Within LDA, SnGeB4O6F4 (Cm) (remark: doubtful: it includes the strain energy of another functional's geometry) is found to have an excess enthalpy over a mechanical mixture of P31m SnB2O3F2 and P31m GeB2O3F2 of 2.621 meV per atom.